Crystal & Symmetry & System & Method & Result & experiment \\
\hline
Sn2GeTe3 & P-3m1, trigonal & - & r2SCAN+rVV10 & V/N 29.7 Å³/atom & - \\
GdNaK2F6 & Fm-3m, cubic & - & r2SCAN meta-GGA & rigidity modulus 12 GPa; Young's modulus (Y) 34 GPa & - \\
Mo4LaB4 & P4_2/n, tetragonal & - & r2SCAN meta-GGA & ΔHf -0.28 eV/atom & - \\
CrGaSe2 & R-3m, rhombohedral & - & DFT (PBE) & V/N 21.0 Å³/atom & - \\
Ag3Li3F13 & P-1, triclinic & - & r2SCAN meta-GGA & largest local moment 0.39 μ_B; magnetization 0.05 T; min(E_non-FM) − EFM 0.0 meV per magnetic atom & - \\
Cu4Cs4Se5 & C2/m, monoclinic & - & r2SCAN meta-GGA & largest local moment 0.28 μ_B; magnetization 0.01 T; absolute value of the spin polarization at EF 0.0 %; min(E_non-FM) − EFM 9 meV per magnetic atom & - \\
K2LiBO3 & C2 & - & r2SCAN meta-GGA & ΔHf -2.15 eV/atom & - \\
anatase titanium dioxide & I4_1/amd, tetragonal & - & r2SCAN+U & calculated density 3.86 g/cm^3 & density 3.79 g/cm³ (anatase, single crystal) \\
CuNa2As & Cmcm, orthorhombic & - & r2SCAN+rVV10 & V/N 20.4 Å³/atom & - \\
GaYTe2 & R-3m, rhombohedral & - & r2SCAN+D4 & net spin moment 0.00 μB per atom & - \\
cobalt(II) sulfide & F-43m, cubic & - & r2SCANh & largest local moment 2.40 μ_B; magnetization 0.00 T; min(E_non-FM) − EFM -141 meV per magnetic atom & - \\
Cr2Rb9P4H5 & C2/m, monoclinic & - & r2SCAN+rVV10 & calculated density 3.00 g/cm^3; formation energy ΔEcp relative to the most competing phases 31 meV/atom; atomization energy per atom 2.41 eV/atom & - \\
CrLi3S2 & F-43m, cubic & - & r2SCAN meta-GGA & calculated density 2.40 g/cm^3; atomization energy per atom 3.49 eV/atom & - \\
MnF2 & Pbcn & - & r2SCAN+U & bulk modulus B0 80 GPa & MnF2 (rutile, P42/mnm): bulk modulus 88.47 GPa (300 K, isothermal, Hill average of single-crystal constants, pulse ultrasonic) \\
NaLiBi2O6 & R3 & - & r2SCAN meta-GGA & calculated density 7.24 g/cm^3; formation energy ΔEcp relative to the most competing phases 44 meV/atom; atomization energy per atom 3.69 eV/atom & - \\
Pt4Se3Cl2 & I-4m2, tetragonal & - & r2SCAN+rVV10 & ΔHf -0.43 eV/atom & - \\
Zr2B & P63/mmc & - & r2SCAN meta-GGA & V/N 17.0 Å³/atom & - \\
KSbSe2 & C2/c & gap: HSE06, wavelength: 589, thickness: 500 & r2SCAN+rVV10 with independent particles and HSE06's gap & high-frequency dielectric constant ε∞ in the independent-particle approximation 6.88 & - \\
BaTlO2Br & Cmcm, orthorhombic & - & an optimally tuned hybrid (PBE-based, with a spin-orbit correction) & calculated difference between the minimum direct gap and the fundamental gap with the optimally tuned hybrid functional 0.41 eV & - \\
MoTaCl7 & P4_2/mmc, tetragonal & - & r2SCAN+rVV10 & net spin moment 0.00 μB per atom & - \\
NiBeB & Cmcm & - & r2SCAN meta-GGA & calculated density 5.43 g/cm^3; atomization energy per atom 5.05 eV/atom; D(EF) 0.21 per eV per atom & - \\
NaReO4 & P-43m & - & r2SCAN meta-GGA & bulk modulus B0 33 GPa & - \\
Ta3B4C & R-3m & - & r2SCAN meta-GGA & calculated density 12.92 g/cm^3; atomization energy per atom 7.71 eV/atom; D(EF) 0.355 per eV per atom & - \\
ZrF4 & Im-3m & - & DFT (PBE) & ΔHf -3.59 eV/atom & ZrF4 (C2/c): formation enthalpy -445 kcal/mol, or -3.86 eV/atom (single crystal, 298 K) \\